Calculated properties

InWZnOx glass (In:W:Zn = 74:18:8) by DFT-r2SCAN (remark: a learned potential made the glass) → static dielectric constant 17.2
HfSrNbOx glass (Hf:Sr:Nb = 54:32:14) by r²SCAN with HSE06's shift (remark: a learned potential made the glass) → calculated optical gap E_opt from Tauc extrapolation 4.87 eV, n (λ = 633 nm) 1.979
HfTiTaOx glass (Hf:Ti:Ta = 85:8:7) by r²SCAN with HSE06's shift (remark: a learned potential made the glass) → calculated optical gap E_opt from Tauc extrapolation 4.68 eV, n (λ = 633 nm) 2.114
SiLiBOx glass (Si:Li:B = 59:30:11) by r²SCAN with HSE06's shift (remark: a learned potential made the glass) → calculated optical gap E_opt from Tauc extrapolation 7.16 eV, n (λ = 633 nm) 1.525
Si-Sr-Al-O-N glass (cation ratio Si:Sr:Al = 70:24:6, N/(N+O) = 0.68) by DFT-r2SCAN (remark: a learned potential made the glass) → static dielectric constant 9.46
Ga–Ge–Te–Se glass (30 at.% Ga, 25 at.% Ge, 12 at.% Te and 33 at.% Se) by r²SCAN+rVV10 (remark: a learned potential made the glass) → material density 5.066 g/cm³, elastic modulus (E) 45.2 GPa, average coordination number Z 3.38, average bond length d_avg 2.512 Å, energy of formation ΔE_f -0.291 eV/atom
LaHfTaOx glass (La:Hf:Ta = 61:34:5) by r²SCAN with HSE06's shift (remark: a learned potential made the glass) → calculated optical gap E_opt from Tauc extrapolation 5.19 eV, n (λ = 633 nm) 2.094
amorphous Si22Te28S27Se23 by r²SCAN with HSE06's shift (remark: a learned potential made the glass) → n (λ = 1550 nm) 2.550